When Pt2AgAu5 (I4/mmm, #139) (-3% uniaxial strain along [110]) is calculated with HSE06, the calculated energy gap is 0.00 eV.

When Mg2HgZn3Te6 (P3m1, #156) is calculated with HSE06, the calculated energy gap is 1.38 eV.

We ran PBEsol on Cd2AlNO2 (Cmc21) and found that its calculated energy gap is 0.86 eV.

When Ag3NbS2TeSe (Cm, #8) is calculated with optB88-vdW, the calculated energy gap is 1.29 eV.

We ran HSE06 on LaAgCdAs2 (P3m1, #156) (on the lattice of LaAgCdP2) and found that its calculated energy gap is 0.94 eV.

We ran SCAN on CoSiN2 (P6_3/mmc, #194) and found that its calculated energy gap is 0.00 eV.

We ran ωB97X on ordered PbS0.25Se0.5Te0.25 (Pmm2, #25) and found that its calculated energy gap is 4.49 eV.

When HfPtAg (I4mm, #107) is calculated with LDA, the calculated energy gap is 0.00 eV.

When HfNbC2 (Pmmn) is calculated with HSE06, the calculated energy gap is 0.00 eV.

We ran DSH on ordered Zn0.5Cd0.5O2 (P2_1/c, #14) (remark: doubtful: the step to a band edge, which was taken from another method's bands, may not hold here) and found that its calculated energy gap is 5.08 eV.

We ran DD-RSH-CAM on AlPS2TeSe (P1) (2 + 2 superlattice) and found that its calculated energy gap is 2.21 eV.

We ran PBEsol on ordered MgS0.4Te0.6 (I-4m2, #119) (+3.6% shear strain between [110] and [001]) and found that its calculated energy gap is 2.18 eV.

We ran LDA (VWN) on Mg5Ga (R32, #155) and found that its calculated energy gap is 0.00 eV.

When ordered CdS0.25Se0.5Te0.25 (Cmmm, #65) is calculated with HSE06, the calculated energy gap is 0.00 eV.

We ran M06-2X on Al6As5Sb (P3m1) (on the lattice of Ga6As5Sb) and found that its calculated energy gap is 3.37 eV.

We ran HSE06 on Sr3CaSe4 (Cmmm) and found that its calculated energy gap is 3.05 eV.